Simulation summary

compound  case  method  remark  result
La$_2$O$_3$(0001) (hexagonal phase, clean surface)  O atom (bonded to C; O-C 1.14 Å) of intact adsorbed Mo(CO)6, adsorbed at a surface density of 0.83 × 10¹⁴ per cm²  r²SCAN on r²SCAN+rVV10 geometries  a bond of the surface opens  Bader charge of O (ground state) -1.13 e
hydroxyl-covered m-HfO$_2$($\bar{1}$11) with terminal OH at 2.3/nm², bridging OH at 2.3/nm² and H$_2$O at 2.3/nm²  O atom (bonded to Ru; one of 2 alike) of intact adsorbed RuO4, adsorbed at a surface density of 0.76 × 10¹⁴ per cm²  r²SCAN on r²SCAN+rVV10 geometries  a bond of the surface opens; less sure, as electrons probably drifted into a level that the hole pulls down  Bader charge of O (with the core hole, counting its charge) -0.45 e; adsorbate's gain of Bader electrons with the core hole (which overstates the charge transfer) 0.59